Simulation summary

Task: estimate the r2SCAN on r2SCAN+rVV10 geometries result for a C atom (in CHO; bonded to H and O, and to N of the surface) of reacted CO (turned into CH2NO (with NH2 from the slab, on Si)) on NH₂-terminated α-cristobalite SiO₂(101) (4.9 NH₂/nm²) (coverage 0.61 per nm²) (remark: one of several forms of this termination; the surface is metastable, as it has a lower form; other products may be lower; less sure, as electrons probably drifted into a level that the hole pulls down).
Answer: Bader charge of C (with the core hole, counting its charge) 0.06 e and adsorbate's gain of Bader electrons with the core hole (which overstates the charge transfer) 1.32

Task: estimate the r2SCAN on r2SCAN+rVV10 geometries result for a C atom (in C4F4; bonded to F and C, and to O of the surface) of reacted hexafluorobutadiene (split into C4F4 (on Hf and O) and 2 × F (on Hf)) on clean (001)-oriented monoclinic HfO₂ surface (coverage 0.95 per nm²) (remark: the surface is metastable, as it has a lower form; other products may be lower).
Answer: Bader charge of C (ground state) 1.56 e

Q: What does r2SCAN on r2SCAN+rVV10 geometries give for a C atom (in C5CrO5; bonded to O and Cr; one of 5 alike) of the adsorbed product of the step Cr(CO)6 → Cr(CO)5* + CO on hydroxylated α-Al2O3(0001), with 15.3 bridging OH per nm² (coverage 0.73 per nm²) (remark: the product may have lower forms; less sure, as electrons probably drifted into a level that the hole pulls down)?
A: The Bader charge of C (with the core hole, counting its charge) is 0.37 e and the adsorbate's gain of Bader electrons with the core hole (which overstates the charge transfer) is 0.15.

Task: estimate the r2SCAN on r2SCAN+rVV10 geometries result for a C atom (bonded to H and 2 C, and to Cu of the surface; one of 3 alike) of intact adsorbed Ru(EtCp)2 on bare Cu(100) slab (coverage 0.99 per nm²) (remark: partly dissociated, with a bond stretched by over 18%).
Answer: Bader charge of C (ground state) -0.21 e, Bader charge of C (with the core hole, counting its charge) -1.28 e, adsorbate's gain of Bader electrons with the core hole (which overstates the charge transfer) 0.74 and range of the initial-state C 1s shifts over the like atoms (highest less lowest) 0.15 eV

Task: estimate the r2SCAN on r2SCAN+rVV10 geometries result for a C atom (in a molecule with no bond to the surface; bonded to 3 H and N; one of 4 alike) of intact adsorbed Mo(NtBu)2(NMe2)2 on β-Si₃N₄ (0001) facet functionalized with NH₂ at 6.0/nm² and NH at 6.0/nm² (coverage 0.67 per nm²).
Answer: Bader charge of C (ground state) 0.41 e, Bader charge of C (with the core hole, counting its charge) -0.73 e, adsorbate's gain of Bader electrons with the core hole (which overstates the charge transfer) 0.06 and range of the initial-state C 1s shifts over the like atoms (highest less lowest) 0.34 eV